First-principles data

## C₅H₁₀Cl₃MoO₂ in P1̄, #2
r²SCAN+rVV10 results
formation energy: -0.57 eV/atom

## Sc3SiC3 in Cmcm
r²SCAN results
colour CIELAB (L*): 67
colour CIELAB (a*): -2
colour CIELAB (b*): 1
colour CIELAB (C*): 3